DFT results

Formula	System	Theory	Remark	⁶⁹Ga isotropic hyperfine coupling [MHz]	⁶⁹Ga anisotropic hyperfine parameter b (A∥ = a + 2b) [MHz]
wurtzite GaN	vacancy–F complex (V_Ga–F_i), charge -1, spin 1/2, about C1 symmetry, nucleus: Ga with 4 N at 1.92 to 1.96 Å, 1.92 Å from the atom with the most spin	DD-PBE0 on HSE06 geometries	the isotropic part lacks core polarization	-99.0	1.18
monoclinic Ga2O3	C in an interstitial position (C_i), charge +3, spin 1/2, about Cs symmetry, nucleus: Ga with 6 O at 1.91 to 2.11 Å, 4.84 Å from the atom with the most spin, mean of 2 alike	PBEsol on HSE06 geometries	this charge is never the stable one; the isotropic part lacks core polarization	43.9	0.83